r²SCAN gives rutile PdF₂ a DOS(EF) of 0.821 states/eV per atom.
PW91 gives TaN (P6₃/mmc, no. 194) a DOS(EF) of 0.285 states/eV per atom and a mean carrier speed at the Fermi energy of 4.508 10⁵ m/s.
GGA-PBEsol gives zinc blende SnGe (at 3 GPa) a DOS(EF) of 0.018 states/eV per atom.
GGA-PBE predicts that WReO6 (P4/mmm) (on the lattice of WMoO6) has a DOS(EF) of 0.165 states/eV per atom.
r²SCAN gives FeNi3B4 (Pm) a DOS(EF) of 0.339 states/eV per atom, a near-EF spin polarization of -21.07 % and a maximum atom-resolved spin moment of 1.640 μ_B.
GGA-PBEsol predicts that Sr₂NbPbO₆ (P4/mmm, no. 123) has a DOS(EF) of 0.088 states/eV per atom.
GGA-PBE gives rock salt ScAs (Fm-3m, no. 225) a DOS(EF) of 0.134 states/eV per atom, a GH of 53.90 GPa, an isotropic Young's modulus in the Voigt–Reuss–Hill (VRH) scheme of 133.7 GPa, a stiffness matrix element C11 of 192.3 GPa, a stiffness matrix element C12 of 32.61 GPa and a stiffness matrix element C44 of 41.23 GPa.
DFT-LDA predicts that CaGa₅ (F-43m, no. 216) has a DOS(EF) of 0.593 states/eV per atom.
PW91 predicts that TiSi2 (Fm-3m) has a DOS(EF) of 1.368 states/eV per atom and a mean carrier speed at the Fermi energy of 3.128 10⁵ m/s.
TPSS gives CdAuSb (P4/nmm, no. 129) (at 4 GPa) a DOS(EF) of 0.230 states/eV per atom.
RPBE gives Fe₂Co₃Ni (Cm, no. 8) (+2.25% biaxial strain in the (100) plane) a DOS(EF) of 0.871 states/eV per atom, a near-EF spin polarization of -64.75 % and a maximum atom-resolved spin moment of 2.703 μ_B.
PBE+D3 gives B1 AgF a DOS(EF) of 0.193 states/eV per atom and a mean carrier speed at the Fermi energy of 1.469 10⁵ m/s.